Simulation summary

Task: estimate the mBEEF result for tetragonal MgZrPd2(110) surface (P4/mmm) (4.5 Å film).
Answer: electronic density of states near the Fermi level (within about 0.2 eV) 0.532 states/eV per atom

Q: What does HSE12 give for rhombohedral TiPd4Al3(11-20) surface (R-3m) (10.9 Å film)?
A: The electronic density of states near the Fermi level (within about 0.2 eV) is 0.393 states/eV per atom.

Q: What does SCAN+rVV10 give for IrB (Pnma)?
A: The electronic density of states near the Fermi level (within about 0.2 eV) is 0.098 states/eV per atom.

Q: What does HSE06 hybrid DFT give for the (111) facet of cubic Ni2Si (dinickel silicide) (Fm-3m) (6.1 Å film)?
A: The electronic density of states near the Fermi level (within about 0.2 eV) is 0.179 states/eV per atom.

Task: estimate the DFT (PBEsol) result for a thin (001)-oriented layer of MoCoGe (about 14 Å thick (on the ordered crystal's own axes), with Hf for the outermost Mo).
Answer: electronic density of states near the Fermi level (within about 0.2 eV) 1.025 states/eV per atom, near-E_F spin polarization 3.33 % and maximum atom-resolved spin moment 0.261 μB

Q: What does r²SCAN+rVV10 give for the (11-20) surface of Sc4IrCoNi2 (R-3m) (6.6 Å film)?
A: The electronic density of states near the Fermi level (within about 0.2 eV) is 0.715 states/eV per atom.

Q: What does HSE06 hybrid DFT give for orthorhombic Au2InSn(100) surface (Pmmn) (4.2 Å film)?
A: The electronic density of states near the Fermi level (within about 0.2 eV) is 0.399 states/eV per atom.

Task: estimate the r2SCAN meta-GGA result for hexagonal Ta4AuSiC2(11-20) surface (P-6m2) (4.8 Å film).
Answer: electronic density of states near the Fermi level (within about 0.2 eV) 0.381 states/eV per atom

Q: What does DFT (PBEsol) give for a (100) film of ZrPd2Zn2 (about 11 Å thick (on the ordered crystal's own axes), with Au for the outermost Pd)?
A: The electronic density of states near the Fermi level (within about 0.2 eV) is 0.687 states/eV per atom.

Q: What does r2SCAN meta-GGA give for the (101) surface of MoSi2-type Au2Al (I4/mmm) (6.2 Å film)?
A: The electronic density of states near the Fermi level (within about 0.2 eV) is 0.346 states/eV per atom.

Task: estimate the HSE06 hybrid DFT result for the (001) surface of BaPdGe (P213) (13.5 Å film).
Answer: electronic density of states near the Fermi level (within about 0.2 eV) 0.404 states/eV per atom

Task: estimate the DFT (PBEsol) result for the (10-10) surface of Ni6Ge2Si (P-62m) (16.7 Å film).
Answer: electronic density of states near the Fermi level (within about 0.2 eV) 0.474 states/eV per atom

Task: estimate the vdW-DF3-opt1 result for tetragonal MoIr3Al2(110) surface (P4/mmm) (8.1 Å film).
Answer: electronic density of states near the Fermi level (within about 0.2 eV) 0.724 states/eV per atom

Task: estimate the DFT (PBEsol) result for tetragonal YZnNiGe2(100) surface (I-4m2) (4.0 Å film) (remark: doubtful).
Answer: electronic density of states near the Fermi level (within about 0.2 eV) 0.379 states/eV per atom

Task: estimate the DFT (PBEsol) result for orthorhombic CrZrTaC3(010) surface (Imm2) (8.9 Å film).
Answer: electronic density of states near the Fermi level (within about 0.2 eV) 0.557 states/eV per atom, near-E_F spin polarization 46.22 % and maximum atom-resolved spin moment 1.639 μB

Task: estimate the DFT-LDA result for the (100) surface of ScFe4P2 (P42/mnm) (10.2 Å film).
Answer: electronic density of states near the Fermi level (within about 0.2 eV) 1.034 states/eV per atom, near-E_F spin polarization -16.42 % and maximum atom-resolved spin moment 2.048 μB

Q: What does r2SCAN meta-GGA give for trigonal AuAgCuIn(11-20) surface (P3m1) (7.5 Å film)?
A: The electronic density of states near the Fermi level (within about 0.2 eV) is 0.321 states/eV per atom.

Q: What does HSE06 hybrid DFT give for trigonal NiCuSn2(11-20) surface (P-3m1) (8.0 Å film)?
A: The electronic density of states near the Fermi level (within about 0.2 eV) is 0.466 states/eV per atom.

Task: estimate the r2SCAN meta-GGA result for tetragonal Sc3Ir2Zn (P4/mmm) (remark: doubtful).
Answer: electronic density of states near the Fermi level (within about 0.2 eV) 0.275 states/eV per atom

Q: What does HSE06 hybrid DFT give for a thin (111)-oriented layer of WMo (about 7 Å thick, with Nb for the outermost W)?
A: The electronic density of states near the Fermi level (within about 0.2 eV) is 0.387 states/eV per atom.

Task: estimate the DFT (PBEsol) result for orthorhombic SnSi4C(100) surface (Imm2) (7.1 Å film).
Answer: electronic density of states near the Fermi level (within about 0.2 eV) 0.294 states/eV per atom

Task: estimate the BEEF-vdW result for rhombohedral PtAgCu2(11-20) surface (R-3m) (5.4 Å film) (remark: doubtful).
Answer: electronic density of states near the Fermi level (within about 0.2 eV) 0.429 states/eV per atom

Task: estimate the DFT (PBEsol) result for orthorhombic Ti3GaO(110) surface (Cmcm) (11.8 Å film).
Answer: electronic density of states near the Fermi level (within about 0.2 eV) 0.897 states/eV per atom

Q: What does HSE06 hybrid DFT give for a thin (100)-oriented layer of Pt2AgZn2 (about 7 Å thick (on the ordered crystal's own axes), with Pd for the outermost Pt)?
A: The electronic density of states near the Fermi level (within about 0.2 eV) is 0.266 states/eV per atom.

Task: estimate the r²SCAN+D3(BJ) result for tetragonal Sc2PdSi2(100) surface (P4/mbm) (6.3 Å film).
Answer: electronic density of states near the Fermi level (within about 0.2 eV) 0.684 states/eV per atom

Q: What does HSE06 hybrid DFT give for a (100) film of IrNi4 (about 8 Å thick ({310} on the underlying cubic axes), with Cu for the outermost Ni)?
A: The electronic density of states near the Fermi level (within about 0.2 eV) is 0.262 states/eV per atom, the near-E_F spin polarization is -8.76 % and the maximum atom-resolved spin moment is 1.097 μB.

Task: estimate the DFT (PBEsol) result for hexagonal Sc2TiZn6(10-10) surface (P6/mmm) (12.8 Å film).
Answer: electronic density of states near the Fermi level (within about 0.2 eV) 0.872 states/eV per atom and maximum atom-resolved spin moment 0.000 μB

Task: estimate the TM result for NaPoSe2 (I41/amd).
Answer: electronic density of states near the Fermi level (within about 0.2 eV) 0.227 states/eV per atom

Q: What does DFT (PBEsol) give for a thin (100)-oriented layer of NbPd (about 9 Å thick (on the ordered crystal's own axes), with V for the outermost Nb)?
A: The electronic density of states near the Fermi level (within about 0.2 eV) is 1.061 states/eV per atom, the near-E_F spin polarization is 8.25 % and the maximum atom-resolved spin moment is 0.656 μB.

Q: What does DFT (PBEsol) give for hexagonal Cr4AuGeC2(11-20) surface (P-6m2) (7.2 Å film)?
A: The electronic density of states near the Fermi level (within about 0.2 eV) is 0.892 states/eV per atom, the near-E_F spin polarization is 3.38 % and the maximum atom-resolved spin moment is 1.944 μB.

Q: What does HSE12s give for an ultrathin sheet of orthorhombic Sn3CuO4 (Amm2) (1 layer)?
A: The electronic density of states near the Fermi level (within about 0.2 eV) is 0.071 states/eV per atom.

Task: estimate the BEEF-vdW result for a thin (001)-oriented layer of Ag4Cu (about 11 Å thick ({103} on the underlying tetragonal axes)).
Answer: electronic density of states near the Fermi level (within about 0.2 eV) 0.283 states/eV per atom